Relaxed structures from a DFT study of F on C's site at the threading edge (a-type) dislocation in SiC (P63mc)

They can include metastable forms and reference structures, such as a clean host or a free molecule. Learned potentials proposed many of the starting structures, and made any amorphous part.

The defect in the perfect supercell (C239FSi240, net moment 1 μB), relaxed in r2SCAN:
480
Lattice="15.3883 -15.992 0 15.3883 15.992 0 0 0 10.0766" pbc="T T T"
Si 16.928 -13.327 0.002
Si 12.32 -10.672 0.001
Si 18.472 -10.662 0.002
Si 7.697 -7.994 -0.001
Si 10.777 -8.001 -0.001
Si 20.007 -7.996 -0.001
Si 21.542 -5.331 -0.001
Si 16.926 -2.665 -0.001
Si 20.002 -2.665 -0.001
Si 3.079 0 0.002
Si 6.16 0.004 0.002
Si 9.238 0.001 -0.001
Si 12.314 0.001 -0.001
Si 15.389 0.002 -0.001
Si 18.464 0.002 -0.001
Si 21.538 0.002 -0.001
Si 24.61 -0.001 0.001
Si 4.627 2.67 0.003
Si 7.702 2.668 0
Si 10.777 2.667 -0.001
Si 13.853 2.668 -0.001
Si 16.929 2.669 0
Si 20.005 2.669 0
Si 23.083 2.667 0
Si 26.166 2.661 0.006
Si 6.162 5.333 0
Si 9.237 5.332 -0.001
Si 12.315 5.334 0
Si 15.392 5.336 0
Si 18.468 5.337 0
Si 21.545 5.335 0
Si 24.626 5.329 0
Si 7.696 7.997 -0.001
Si 10.772 7.995 -0.001
Si 13.851 8.001 0
Si 16.929 8.005 0.001
Si 20.005 8.005 0
Si 12.304 10.657 0.001
Si 15.388 10.671 0.006
Si 18.463 10.676 0.002
F 30.47 -0.177 1.134
C 13.933 -13.434 1.895
C 16.967 -13.315 1.884
C 12.334 -10.694 1.888
C 15.399 -10.674 1.884
C 18.479 -10.654 1.889
C 7.697 -7.994 1.888
C 10.781 -8.008 1.888
C 13.854 -8.004 1.887
C 16.929 -8 1.887
C 20.008 -7.993 1.888
C 6.154 -5.323 1.887
C 9.236 -5.334 1.888
C 12.313 -5.335 1.887
C 15.388 -5.334 1.887
C 18.465 -5.332 1.888
C 21.542 -5.33 1.888
C 24.617 -5.333 1.887
C 7.695 -2.664 1.888
C 10.774 -2.666 1.888
C 13.85 -2.666 1.888
C 16.926 -2.665 1.888
C 20.001 -2.665 1.888
C 23.075 -2.665 1.887
C 26.146 -2.671 1.883
C 4.613 -2.65 1.884
C 3.111 0.028 1.884
C 6.171 0.006 1.889
C 9.242 0.001 1.888
C 12.315 0.001 1.888
C 15.389 0.002 1.888
C 18.463 0.002 1.888
C 21.537 0.002 1.888
C 24.605 0 1.887
C 27.681 -0.014 1.882
C 4.646 2.681 1.889
C 7.708 2.669 1.888
C 10.78 2.668 1.888
C 13.854 2.669 1.888
C 16.93 2.67 1.888
C 20.006 2.67 1.889
C 23.087 2.667 1.889
C 26.179 2.654 1.892
C 6.166 5.337 1.888
C 9.239 5.332 1.888
C 12.316 5.335 1.888
C 15.392 5.337 1.889
C 18.468 5.339 1.889
C 21.545 5.337 1.889
C 24.63 5.326 1.889
C 7.696 7.998 1.888
C 10.771 7.994 1.888
C 13.853 8.004 1.889
C 16.928 8.01 1.889
C 20.001 8.012 1.889
C 12.302 10.653 1.887
C 15.389 10.687 1.893
C 18.451 10.7 1.888
C 13.828 13.322 1.883
C 16.877 13.455 1.895
Si 13.886 -11.606 2.511
Si 16.942 -11.549 2.514
Si 9.237 -8.888 2.519
Si 12.323 -8.904 2.518
Si 15.391 -8.895 2.517
Si 18.471 -8.882 2.519
Si 21.548 -8.881 2.519
Si 7.694 -6.217 2.518
Si 10.776 -6.226 2.518
Si 13.851 -6.225 2.518
Si 16.927 -6.222 2.518
Si 20.004 -6.218 2.519
Si 23.08 -6.219 2.519
Si 9.235 -3.555 2.518
Si 12.312 -3.557 2.518
Si 15.388 -3.556 2.519
Si 18.463 -3.554 2.519
Si 21.538 -3.554 2.518
Si 24.611 -3.557 2.517
Si 6.151 -3.547 2.517
Si 4.628 -0.877 2.514
Si 7.703 -0.886 2.519
Si 10.777 -0.889 2.519
Si 13.852 -0.889 2.519
Si 16.926 -0.888 2.519
Si 20 -0.887 2.519
Si 23.072 -0.888 2.519
Si 26.14 -0.895 2.512
Si 3.114 1.797 2.514
Si 6.173 1.782 2.52
Si 9.243 1.779 2.519
Si 12.316 1.778 2.519
Si 15.391 1.779 2.519
Si 18.467 1.78 2.519
Si 21.545 1.779 2.519
Si 24.627 1.775 2.52
Si 27.728 1.752 2.52
Si 7.702 4.445 2.519
Si 10.778 4.445 2.519
Si 13.854 4.446 2.519
Si 16.93 4.448 2.52
Si 20.006 4.448 2.519
Si 23.086 4.445 2.519
Si 26.171 4.431 2.519
Si 4.63 4.452 2.52
Si 9.234 7.107 2.519
Si 12.314 7.112 2.519
Si 15.391 7.116 2.52
Si 18.466 7.118 2.52
Si 21.543 7.116 2.519
Si 10.766 9.768 2.519
Si 13.85 9.784 2.52
Si 16.923 9.792 2.519
Si 19.996 9.795 2.519
Si 12.293 12.429 2.512
Si 15.382 12.479 2.52
Si 18.437 12.499 2.511
Si 15.55 -14.326 2.627
Si 1.526 -0.692 2.627
Si 29.098 -0.966 2.653
C 13.856 -11.556 4.402
C 16.935 -11.55 4.41
C 9.234 -8.885 4.414
C 12.314 -8.891 4.413
C 15.391 -8.889 4.412
C 18.469 -8.884 4.414
C 21.545 -8.883 4.414
C 7.694 -6.217 4.413
C 10.774 -6.222 4.413
C 13.85 -6.223 4.413
C 16.927 -6.221 4.413
C 20.003 -6.219 4.413
C 23.079 -6.22 4.413
C 9.235 -3.554 4.413
C 12.312 -3.556 4.413
C 15.388 -3.556 4.413
C 18.463 -3.555 4.413
C 21.538 -3.554 4.413
C 24.611 -3.557 4.412
C 6.155 -3.549 4.412
C 4.622 -0.881 4.41
C 7.7 -0.887 4.414
C 10.776 -0.889 4.413
C 13.851 -0.889 4.414
C 16.926 -0.888 4.414
C 20 -0.888 4.413
C 23.072 -0.889 4.414
C 26.137 -0.894 4.404
C 3.088 1.782 4.413
C 6.164 1.78 4.415
C 9.239 1.778 4.414
C 12.315 1.778 4.414
C 15.391 1.779 4.414
C 18.467 1.779 4.414
C 21.543 1.779 4.414
C 24.62 1.776 4.415
C 27.702 1.766 4.415
C 4.624 4.446 4.415
C 7.699 4.443 4.414
C 10.776 4.444 4.414
C 13.853 4.445 4.414
C 16.929 4.446 4.414
C 20.006 4.446 4.414
C 23.083 4.444 4.414
C 26.163 4.438 4.414
C 9.233 7.107 4.414
C 12.312 7.11 4.414
C 15.39 7.113 4.414
C 18.466 7.114 4.414
C 21.543 7.112 4.414
C 10.765 9.768 4.414
C 13.848 9.777 4.415
C 16.925 9.781 4.414
C 20.003 9.781 4.413
C 12.293 12.425 4.404
C 15.38 12.45 4.415
C 18.465 12.449 4.402
C 15.398 -14.209 4.484
C 1.55 -0.882 4.484
C 29.189 -0.915 4.505
Si 13.848 -13.32 5.033
Si 12.316 -10.668 5.033
Si 15.393 -10.667 5.032
Si 18.472 -10.66 5.037
Si 7.696 -7.994 5.037
Si 10.775 -8 5.036
Si 13.852 -8.001 5.036
Si 16.929 -7.998 5.036
Si 20.006 -7.995 5.037
Si 6.155 -5.326 5.036
Si 9.235 -5.331 5.037
Si 12.312 -5.333 5.037
Si 15.388 -5.333 5.037
Si 18.465 -5.332 5.037
Si 21.541 -5.331 5.037
Si 24.616 -5.333 5.037
Si 4.617 -2.658 5.032
Si 7.696 -2.664 5.036
Si 10.774 -2.666 5.037
Si 13.85 -2.666 5.037
Si 16.926 -2.666 5.037
Si 20.001 -2.665 5.037
Si 23.075 -2.666 5.037
Si 26.149 -2.67 5.032
Si 6.162 0.004 5.037
Si 9.238 0.001 5.038
Si 12.314 0.001 5.037
Si 15.389 0.001 5.037
Si 18.464 0.002 5.038
Si 21.537 0.001 5.038
Si 24.608 -0.001 5.037
Si 4.627 2.67 5.039
Si 7.702 2.667 5.038
Si 10.777 2.667 5.038
Si 13.853 2.668 5.038
Si 16.929 2.669 5.038
Si 20.005 2.669 5.038
Si 23.082 2.667 5.038
Si 26.163 2.661 5.037
Si 6.161 5.333 5.038
Si 9.237 5.331 5.038
Si 12.314 5.333 5.038
Si 15.391 5.335 5.038
Si 18.467 5.336 5.038
Si 21.545 5.335 5.038
Si 24.624 5.329 5.037
Si 7.695 7.996 5.037
Si 10.771 7.994 5.038
Si 13.851 7.999 5.038
Si 16.928 8.003 5.038
Si 20.005 8.003 5.037
Si 12.303 10.654 5.037
Si 15.386 10.669 5.037
Si 18.464 10.671 5.033
Si 16.933 13.324 5.033
Si 16.944 -13.318 5.051
Si 3.095 0.01 5.051
Si 27.657 -0.008 5.053
Si 30.766 -0.006 5.059
Si 13.82 13.297 5.053
C 13.843 -13.309 6.907
C 16.94 -13.315 6.929
C 12.314 -10.664 6.925
C 15.392 -10.664 6.923
C 18.471 -10.66 6.927
C 7.696 -7.994 6.926
C 10.774 -7.998 6.926
C 13.852 -7.999 6.925
C 16.929 -7.998 6.925
C 20.006 -7.995 6.926
C 6.157 -5.327 6.925
C 9.235 -5.331 6.926
C 12.312 -5.332 6.926
C 15.389 -5.332 6.926
C 18.465 -5.331 6.926
C 21.541 -5.331 6.926
C 24.617 -5.332 6.925
C 4.618 -2.661 6.923
C 7.696 -2.664 6.926
C 10.774 -2.665 6.926
C 13.85 -2.666 6.926
C 16.926 -2.665 6.926
C 20.001 -2.665 6.926
C 23.076 -2.666 6.925
C 26.151 -2.668 6.922
C 3.095 0.005 6.929
C 6.162 0.003 6.927
C 9.238 0.001 6.926
C 12.314 0.001 6.926
C 15.389 0.001 6.926
C 18.464 0.002 6.926
C 21.538 0.001 6.926
C 24.61 0 6.926
C 27.662 -0.003 6.919
C 30.765 -0.006 6.948
C 4.625 2.669 6.928
C 7.701 2.667 6.926
C 10.777 2.667 6.926
C 13.853 2.668 6.926
C 16.929 2.669 6.927
C 20.005 2.669 6.927
C 23.081 2.667 6.927
C 26.159 2.665 6.929
C 6.16 5.333 6.926
C 9.236 5.331 6.926
C 12.314 5.333 6.927
C 15.391 5.334 6.927
C 18.468 5.335 6.927
C 21.545 5.334 6.927
C 24.623 5.331 6.927
C 7.695 7.996 6.926
C 10.771 7.994 6.926
C 13.851 7.998 6.927
C 16.929 8.001 6.927
C 20.006 8.001 6.926
C 12.304 10.655 6.927
C 15.388 10.664 6.929
C 18.467 10.667 6.925
C 13.827 13.299 6.919
C 16.94 13.314 6.907
Si 27.688 -1.782 7.549
Si 1.564 0.903 7.522
Si 29.185 0.912 7.487
Si 15.383 14.159 7.487
Si 12.31 -12.437 7.562
Si 15.39 -12.439 7.552
Si 18.478 -12.433 7.564
Si 10.776 -9.774 7.557
Si 13.852 -9.776 7.556
Si 16.931 -9.774 7.556
Si 20.009 -9.771 7.558
Si 9.236 -7.108 7.557
Si 12.313 -7.11 7.556
Si 15.39 -7.109 7.556
Si 18.467 -7.108 7.557
Si 21.544 -7.107 7.557
Si 4.618 -4.438 7.556
Si 7.697 -4.441 7.557
Si 10.774 -4.443 7.557
Si 13.851 -4.443 7.557
Si 16.927 -4.443 7.557
Si 20.003 -4.442 7.557
Si 23.079 -4.442 7.557
Si 26.155 -4.446 7.556
Si 3.079 -1.775 7.553
Si 6.158 -1.774 7.556
Si 9.236 -1.776 7.557
Si 12.312 -1.776 7.557
Si 15.388 -1.776 7.557
Si 18.464 -1.776 7.557
Si 21.539 -1.776 7.557
Si 24.613 -1.777 7.556
Si 4.629 0.895 7.564
Si 7.701 0.89 7.558
Si 10.776 0.89 7.558
Si 13.852 0.89 7.557
Si 16.927 0.891 7.558
Si 20.001 0.891 7.558
Si 23.074 0.89 7.558
Si 26.141 0.891 7.564
Si 6.164 3.557 7.558
Si 9.239 3.555 7.558
Si 12.315 3.556 7.558
Si 15.391 3.557 7.558
Si 18.467 3.558 7.558
Si 21.544 3.557 7.558
Si 24.621 3.555 7.559
Si 7.698 6.22 7.558
Si 10.774 6.219 7.558
Si 13.852 6.222 7.558
Si 16.929 6.224 7.558
Si 20.007 6.224 7.558
Si 23.085 6.221 7.558
Si 9.232 8.884 7.557
Si 12.308 8.881 7.558
Si 15.389 8.887 7.559
Si 18.468 8.891 7.558
Si 21.546 8.888 7.557
Si 13.842 11.535 7.564
Si 16.928 11.55 7.562
C 29.182 0.908 9.34
C 15.378 14.158 9.339
C 15.393 -12.446 9.447
C 3.076 -1.769 9.447
C 27.69 -1.781 9.443
C 1.541 0.889 9.418
C 12.323 -12.449 9.462
C 18.472 -12.442 9.456
C 10.78 -9.779 9.453
C 13.855 -9.779 9.451
C 16.931 -9.777 9.451
C 20.009 -9.773 9.452
C 9.238 -7.109 9.452
C 12.314 -7.111 9.451
C 15.39 -7.11 9.451
C 18.467 -7.109 9.452
C 21.545 -7.107 9.452
C 4.617 -4.435 9.451
C 7.697 -4.441 9.452
C 10.774 -4.443 9.452
C 13.851 -4.443 9.451
C 16.927 -4.443 9.452
C 20.003 -4.442 9.452
C 23.08 -4.442 9.451
C 26.156 -4.444 9.45
C 6.157 -1.773 9.451
C 9.236 -1.776 9.452
C 12.312 -1.776 9.452
C 15.388 -1.776 9.452
C 18.464 -1.775 9.452
C 21.539 -1.775 9.452
C 24.615 -1.777 9.45
C 4.619 0.893 9.456
C 7.699 0.891 9.452
C 10.776 0.89 9.452
C 13.851 0.891 9.452
C 16.927 0.892 9.452
C 20.002 0.892 9.452
C 23.076 0.891 9.452
C 26.149 0.886 9.458
C 6.164 3.557 9.452
C 9.239 3.556 9.452
C 12.315 3.557 9.452
C 15.391 3.559 9.453
C 18.467 3.559 9.453
C 21.545 3.558 9.453
C 24.626 3.552 9.454
C 7.699 6.221 9.452
C 10.775 6.219 9.452
C 13.853 6.224 9.453
C 16.93 6.227 9.453
C 20.007 6.226 9.453
C 23.087 6.22 9.453
C 9.234 8.884 9.451
C 12.309 8.883 9.452
C 15.39 8.893 9.455
C 18.466 8.896 9.453
C 21.546 8.889 9.452
C 13.842 11.545 9.458
C 16.925 11.568 9.462
Si 30.732 -0.026 9.62
Si 13.87 -13.352 10.074
Si 15.394 -10.668 10.073
Si 13.853 -8.001 10.074
Si 16.929 -7.999 10.075
Si 6.156 -5.325 10.075
Si 9.236 -5.332 10.075
Si 12.313 -5.333 10.075
Si 15.389 -5.333 10.075
Si 18.465 -5.331 10.075
Si 24.618 -5.332 10.075
Si 4.616 -2.658 10.074
Si 7.696 -2.663 10.075
Si 10.774 -2.666 10.075
Si 13.85 -2.666 10.075
Si 23.077 -2.665 10.075
Si 26.151 -2.669 10.073
Si 27.69 -0.007 10.061
Si 13.838 13.325 10.061
Si 16.916 13.358 10.074

The defect in the perfect supercell (C239FSi240, net moment 1 μB), relaxed in r2SCAN:
480
Lattice="15.3883 -15.992 0 15.3883 15.992 0 0 0 10.0766" pbc="T T T"
Si 15.324 -15.768 0.032
Si 16.703 -13.385 0.034
Si 6.177 -5.355 0.003
Si 9.244 -5.336 0.001
Si 4.684 -2.736 0.011
Si 7.727 -2.681 0.006
Si 10.789 -2.668 0.001
Si 6.257 -0.019 0.011
Si 9.272 -0.003 0.004
Si 12.328 0.001 0
Si 4.597 2.635 0.005
Si 7.697 2.664 0.002
Si 10.777 2.668 0
Si 9.232 5.333 -0.001
Si 16.925 8.004 -0.001
Si 20.003 7.997 -0.001
Si 18.468 10.667 0.001
Si 16.942 13.363 0.005
Si 3.439 -0.203 0.115
C 15.383 -15.978 1.91
C 13.831 -13.319 1.875
C 16.912 -13.332 1.911
C 12.299 -10.656 1.881
C 15.376 -10.659 1.877
C 18.461 -10.677 1.878
C 7.695 -7.999 1.887
C 10.77 -7.995 1.885
C 13.846 -7.993 1.883
C 16.926 -8.003 1.883
C 20.002 -8.008 1.884
C 6.168 -5.34 1.892
C 9.241 -5.334 1.889
C 12.315 -5.331 1.887
C 15.392 -5.334 1.885
C 18.467 -5.337 1.884
C 21.543 -5.338 1.885
C 24.622 -5.331 1.885
C 4.646 -2.683 1.901
C 7.714 -2.674 1.895
C 10.784 -2.667 1.89
C 13.857 -2.667 1.887
C 16.931 -2.668 1.886
C 20.004 -2.669 1.885
C 23.08 -2.668 1.884
C 26.16 -2.662 1.882
C 3.131 -0.029 1.918
C 6.189 -0.013 1.901
C 9.253 -0.003 1.892
C 12.322 0 1.889
C 15.393 0 1.887
C 18.465 -0.001 1.886
C 21.537 -0.002 1.884
C 24.61 0 1.882
C 27.686 0.007 1.876
C 4.619 2.653 1.889
C 7.698 2.661 1.89
C 10.776 2.667 1.889
C 13.851 2.668 1.888
C 16.925 2.668 1.887
C 19.999 2.666 1.885
C 23.072 2.666 1.884
C 26.145 2.668 1.881
C 6.152 5.322 1.888
C 9.233 5.331 1.888
C 12.312 5.335 1.888
C 15.388 5.336 1.887
C 18.463 5.334 1.887
C 21.538 5.332 1.886
C 24.614 5.331 1.884
C 7.693 7.992 1.886
C 10.774 8 1.886
C 13.851 8.004 1.887
C 16.927 8.003 1.888
C 20.004 7.998 1.888
C 12.315 10.671 1.884
C 15.393 10.672 1.888
C 18.471 10.666 1.89
C 13.857 13.339 1.877
C 16.938 13.334 1.889
Si 15.369 -14.205 2.529
Si 13.837 -11.545 2.51
Si 16.918 -11.547 2.508
Si 9.233 -8.886 2.517
Si 12.307 -8.882 2.515
Si 15.383 -8.884 2.513
Si 18.463 -8.897 2.512
Si 21.542 -8.892 2.517
Si 7.704 -6.226 2.522
Si 10.778 -6.221 2.519
Si 13.852 -6.219 2.517
Si 16.929 -6.226 2.515
Si 20.004 -6.228 2.515
Si 23.083 -6.222 2.516
Si 6.18 -3.568 2.531
Si 9.25 -3.56 2.523
Si 12.32 -3.556 2.52
Si 15.394 -3.557 2.517
Si 18.468 -3.56 2.516
Si 21.543 -3.559 2.515
Si 24.621 -3.553 2.514
Si 1.54 -0.887 2.512
Si 7.723 -0.898 2.531
Si 10.788 -0.891 2.523
Si 13.858 -0.89 2.519
Si 16.929 -0.891 2.517
Si 20.002 -0.892 2.516
Si 23.075 -0.891 2.515
Si 26.151 -0.885 2.512
Si 29.228 -0.882 2.507
Si 3.079 1.776 2.513
Si 6.164 1.77 2.525
Si 9.241 1.775 2.522
Si 12.316 1.778 2.52
Si 15.389 1.778 2.518
Si 18.463 1.776 2.517
Si 21.536 1.776 2.516
Si 24.61 1.777 2.514
Si 27.684 1.782 2.51
Si 4.612 4.433 2.518
Si 7.695 4.44 2.52
Si 10.774 4.444 2.519
Si 13.85 4.446 2.518
Si 16.925 4.445 2.518
Si 20 4.443 2.517
Si 23.076 4.442 2.516
Si 26.151 4.444 2.513
Si 9.234 7.109 2.518
Si 12.312 7.113 2.518
Si 15.388 7.113 2.518
Si 18.465 7.111 2.519
Si 21.543 7.108 2.518
Si 10.775 9.778 2.516
Si 13.853 9.782 2.517
Si 16.929 9.78 2.52
Si 20.01 9.773 2.521
Si 12.316 12.448 2.511
Si 18.476 12.44 2.524
Si 15.392 12.451 2.518
Si 4.668 -0.915 2.564
C 15.364 -14.202 4.409
C 13.838 -11.543 4.404
C 16.916 -11.532 4.393
C 9.232 -8.884 4.411
C 12.307 -8.881 4.409
C 15.383 -8.879 4.405
C 18.465 -8.892 4.409
C 21.543 -8.891 4.412
C 7.701 -6.222 4.415
C 10.777 -6.219 4.413
C 13.851 -6.217 4.41
C 16.928 -6.223 4.41
C 20.005 -6.227 4.41
C 23.083 -6.223 4.411
C 6.17 -3.559 4.422
C 9.245 -3.557 4.417
C 12.318 -3.554 4.413
C 15.393 -3.556 4.411
C 18.467 -3.559 4.411
C 21.542 -3.559 4.41
C 24.62 -3.554 4.409
C 1.536 -0.881 4.406
C 4.635 -0.896 4.436
C 7.71 -0.894 4.423
C 10.783 -0.89 4.416
C 13.855 -0.89 4.413
C 16.928 -0.891 4.412
C 20.001 -0.892 4.41
C 23.074 -0.891 4.409
C 26.146 -0.887 4.405
C 29.213 -0.888 4.391
C 3.072 1.776 4.407
C 6.157 1.771 4.42
C 9.237 1.775 4.417
C 12.314 1.777 4.414
C 15.388 1.777 4.413
C 18.462 1.776 4.412
C 21.536 1.776 4.41
C 24.61 1.777 4.408
C 27.684 1.781 4.404
C 4.612 4.434 4.415
C 7.695 4.439 4.415
C 10.773 4.443 4.414
C 13.85 4.445 4.413
C 16.925 4.445 4.413
C 20 4.443 4.412
C 23.076 4.443 4.41
C 26.152 4.444 4.408
C 9.235 7.107 4.412
C 12.313 7.112 4.413
C 15.389 7.113 4.413
C 18.465 7.111 4.413
C 21.542 7.109 4.413
C 10.775 9.776 4.411
C 13.853 9.78 4.412
C 16.93 9.78 4.415
C 20.008 9.776 4.416
C 12.312 12.444 4.409
C 15.391 12.449 4.415
C 18.473 12.445 4.42
Si 13.83 -13.318 5.029
Si 16.91 -13.31 5.001
Si 12.302 -10.657 5.031
Si 15.378 -10.654 5.026
Si 18.457 -10.669 5.036
Si 7.695 -7.998 5.037
Si 10.771 -7.995 5.035
Si 13.847 -7.993 5.032
Si 16.925 -8.001 5.032
Si 20.003 -8.004 5.035
Si 6.164 -5.335 5.041
Si 9.241 -5.333 5.039
Si 12.315 -5.33 5.036
Si 15.391 -5.333 5.035
Si 18.467 -5.336 5.034
Si 21.543 -5.336 5.034
Si 24.621 -5.331 5.034
Si 4.63 -2.673 5.049
Si 7.71 -2.671 5.044
Si 10.783 -2.667 5.039
Si 13.856 -2.667 5.037
Si 16.93 -2.668 5.035
Si 20.004 -2.67 5.034
Si 23.079 -2.668 5.033
Si 26.157 -2.662 5.031
Si 3.077 0.002 5.036
Si 6.173 -0.005 5.049
Si 9.246 -0.002 5.041
Si 12.319 0 5.038
Si 15.392 0 5.036
Si 18.464 -0.002 5.035
Si 21.537 -0.002 5.034
Si 24.61 0 5.031
Si 27.683 0.003 5.025
Si 30.751 0.005 5
Si 4.611 2.658 5.041
Si 7.696 2.663 5.041
Si 10.775 2.667 5.039
Si 13.851 2.668 5.037
Si 16.926 2.667 5.036
Si 20 2.666 5.035
Si 23.073 2.665 5.033
Si 26.147 2.667 5.03
Si 6.152 5.325 5.037
Si 9.234 5.331 5.037
Si 12.312 5.334 5.037
Si 15.388 5.335 5.037
Si 18.463 5.333 5.036
Si 21.539 5.332 5.036
Si 24.616 5.331 5.034
Si 7.694 7.993 5.035
Si 10.773 7.999 5.036
Si 13.851 8.003 5.036
Si 16.927 8.002 5.037
Si 20.005 7.998 5.038
Si 12.313 10.669 5.035
Si 15.39 10.671 5.037
Si 18.469 10.666 5.04
Si 13.848 13.338 5.036
Si 16.93 13.338 5.04
C 13.826 -13.316 6.913
C 16.9 -13.275 6.873
C 12.298 -10.654 6.919
C 18.457 -10.677 6.929
C 15.371 -10.649 6.912
C 7.694 -7.997 6.925
C 10.769 -7.993 6.923
C 13.844 -7.99 6.92
C 16.924 -8.001 6.921
C 20.001 -8.008 6.925
C 6.164 -5.334 6.928
C 9.24 -5.332 6.927
C 12.314 -5.329 6.924
C 15.391 -5.333 6.923
C 18.466 -5.337 6.923
C 21.542 -5.338 6.924
C 24.621 -5.331 6.923
C 4.633 -2.669 6.934
C 7.71 -2.671 6.931
C 10.782 -2.666 6.927
C 13.856 -2.666 6.925
C 16.93 -2.668 6.924
C 20.003 -2.67 6.923
C 23.079 -2.668 6.922
C 26.158 -2.662 6.921
C 3.079 0 6.928
C 6.171 -0.009 6.934
C 9.246 -0.002 6.928
C 12.319 0 6.926
C 15.392 0 6.925
C 18.464 -0.001 6.924
C 21.535 -0.002 6.922
C 24.606 0 6.919
C 27.674 0.006 6.911
C 30.715 -0.005 6.87
C 4.608 2.651 6.936
C 7.695 2.662 6.931
C 10.774 2.667 6.928
C 13.851 2.668 6.926
C 16.925 2.667 6.925
C 19.998 2.666 6.924
C 23.071 2.666 6.922
C 26.143 2.669 6.919
C 6.151 5.322 6.926
C 9.233 5.331 6.926
C 12.311 5.335 6.926
C 15.387 5.336 6.926
C 18.462 5.334 6.925
C 21.537 5.333 6.924
C 24.613 5.332 6.922
C 7.693 7.992 6.924
C 10.774 8 6.925
C 13.851 8.004 6.925
C 16.927 8.003 6.926
C 20.003 8 6.927
C 12.315 10.671 6.925
C 15.392 10.673 6.926
C 18.469 10.669 6.93
C 13.855 13.342 6.929
C 16.934 13.344 6.936
Si 1.479 0.92 7.303
Si 15.357 -12.419 7.542
Si 26.139 0.892 7.549
Si 29.201 0.902 7.542
Si 18.441 -12.46 7.564
Si 12.288 -12.429 7.55
Si 10.762 -9.769 7.553
Si 13.836 -9.763 7.55
Si 16.917 -9.78 7.551
Si 19.995 -9.788 7.555
Si 9.233 -7.108 7.557
Si 12.308 -7.104 7.554
Si 15.387 -7.11 7.553
Si 18.463 -7.115 7.553
Si 21.54 -7.116 7.555
Si 4.628 -4.45 7.56
Si 7.705 -4.448 7.56
Si 10.778 -4.442 7.558
Si 13.854 -4.443 7.556
Si 16.929 -4.446 7.554
Si 20.004 -4.448 7.554
Si 23.08 -4.446 7.554
Si 26.16 -4.438 7.553
Si 3.098 -1.779 7.566
Si 6.176 -1.786 7.564
Si 9.248 -1.779 7.561
Si 12.32 -1.777 7.558
Si 15.393 -1.777 7.556
Si 18.467 -1.779 7.555
Si 21.54 -1.779 7.554
Si 24.616 -1.777 7.552
Si 27.695 -1.766 7.551
Si 4.632 0.873 7.566
Si 7.712 0.886 7.56
Si 10.784 0.89 7.559
Si 13.856 0.891 7.557
Si 16.928 0.89 7.556
Si 20 0.888 7.554
Si 23.071 0.888 7.553
Si 6.148 3.546 7.56
Si 9.234 3.555 7.559
Si 12.313 3.558 7.557
Si 15.388 3.558 7.556
Si 18.462 3.557 7.556
Si 21.535 3.555 7.554
Si 24.607 3.556 7.552
Si 7.69 6.214 7.556
Si 10.772 6.223 7.556
Si 13.85 6.226 7.556
Si 16.925 6.225 7.557
Si 20 6.222 7.556
Si 23.077 6.219 7.555
Si 9.232 8.884 7.555
Si 12.313 8.894 7.556
Si 15.389 8.895 7.557
Si 18.465 8.89 7.558
Si 21.546 8.881 7.558
Si 13.854 11.567 7.555
Si 16.929 11.564 7.56
Si 15.392 14.248 7.563
C 12.262 -12.414 9.443
C 15.301 -12.38 9.427
C 10.755 -9.763 9.447
C 13.824 -9.751 9.444
C 16.915 -9.786 9.445
C 19.981 -9.811 9.45
C 12.305 -7.1 9.449
C 15.388 -7.111 9.448
C 18.463 -7.117 9.448
C 21.535 -7.123 9.45
C 16.93 -4.446 9.449
C 20.004 -4.448 9.449
C 23.079 -4.448 9.448
C 26.161 -4.437 9.448
C 18.467 -1.778 9.449
C 21.541 -1.779 9.448
C 24.617 -1.777 9.447
C 27.698 -1.762 9.445
C 19.998 0.889 9.449
C 23.065 0.89 9.447
C 26.122 0.895 9.444
C 29.138 0.931 9.426
C 21.532 3.556 9.449
C 24.599 3.558 9.446
C 23.075 6.217 9.449
C 9.23 8.883 9.45
C 13.867 11.591 9.45
C 18.378 -12.551 9.458
C 9.232 -7.108 9.451
C 4.645 -4.483 9.454
C 7.708 -4.453 9.455
C 10.779 -4.442 9.452
C 13.855 -4.443 9.45
C 3.167 -1.859 9.467
C 6.196 -1.797 9.461
C 9.255 -1.78 9.456
C 12.323 -1.776 9.452
C 15.395 -1.777 9.45
F 2.201 0.531 9.501
C 4.742 0.855 9.468
C 7.751 0.887 9.454
C 10.796 0.891 9.453
C 13.86 0.892 9.451
C 16.929 0.891 9.45
C 6.139 3.538 9.455
C 9.234 3.556 9.453
C 12.313 3.56 9.452
C 15.388 3.56 9.451
C 18.461 3.558 9.45
C 7.687 6.211 9.452
C 10.772 6.225 9.451
C 13.849 6.229 9.451
C 16.924 6.227 9.451
C 19.999 6.222 9.451
C 12.316 8.901 9.45
C 15.39 8.9 9.452
C 18.464 8.891 9.453
C 21.55 8.871 9.452
C 16.931 11.577 9.454
C 15.44 14.349 9.457
Si 13.79 -13.295 10.059
Si 18.429 -10.722 10.068
Si 12.289 -10.646 10.069
Si 15.358 -10.637 10.067
Si 10.768 -7.992 10.073
Si 13.84 -7.986 10.071
Si 16.925 -8.006 10.071
Si 19.993 -8.02 10.072
Si 12.315 -5.329 10.075
Si 15.392 -5.334 10.073
Si 18.467 -5.339 10.072
Si 21.54 -5.341 10.072
Si 24.622 -5.33 10.072
Si 13.859 -2.667 10.075
Si 16.931 -2.669 10.073
Si 20.004 -2.67 10.072
Si 23.08 -2.669 10.071
Si 26.162 -2.66 10.07
Si 15.394 0.001 10.075
Si 18.464 -0.001 10.073
Si 21.534 -0.002 10.072
Si 24.6 0.001 10.07
Si 27.657 0.011 10.066
Si 13.852 2.669 10.075
Si 16.925 2.668 10.074
Si 19.997 2.667 10.073
Si 23.067 2.666 10.072
Si 26.131 2.671 10.069
Si 6.145 5.317 10.075
Si 12.312 5.337 10.075
Si 15.387 5.337 10.075
Si 18.461 5.335 10.075
Si 21.536 5.332 10.074
Si 24.61 5.332 10.072
Si 7.691 7.99 10.074
Si 10.774 8.005 10.074
Si 13.851 8.008 10.075
Si 23.085 7.989 10.075
Si 12.321 10.685 10.072
Si 15.393 10.682 10.075
Si 13.88 13.389 10.068
